{"compound": "B2 LuCd", "method": "PBEsol", "N(E) within ~0.2 eV of E_F [states/eV per atom]": 0.804, "avg. Fermi velocity v_F [10⁵ m/s]": 4.590}
{"compound": "Au2Sn3(10-11) surface", "space_group": "R-3c", "system": "11.7 Å thick film", "method": "HSEsol+SOC", "N(E) within ~0.2 eV of E_F [states/eV per atom]": 0.401}
{"compound": "RuZnO4", "space_group": "P2/c", "system": "(001) surface, 5.0 Å film", "method": "r2SCAN", "N(E) within ~0.2 eV of E_F [states/eV per atom]": 0.680}
{"compound": "Ba2Pt2In", "space_group": "C2/c", "method": "PBEsol", "N(E) within ~0.2 eV of E_F [states/eV per atom]": 0.426, "Hill-averaged shear modulus G_H [GPa]": 23.25, "E_Hill [GPa]": 61.91, "Poisson's ratio (Hill)": 0.331, "aggregate compressional wave velocity V_P [km s⁻¹]": 3.071, "aggregate shear-wave velocity V_S [km s⁻¹]": 1.543}